| compound | space group | case | functional | result |
|---|---|---|---|---|
| TiMoN | I-4m2 | under +0.8% of biaxial strain in the (001) plane | DFT-PBE | density of electronic states g(E) within roughly 0.4 eV on either side of the Fermi level 0.637 states/eV per atom |
| Ta3HfTi4Si8 | Pmm2, No. 25 | - | PET-OMat-S (machine-learned potential) | ΔE_f -0.41 eV/atom |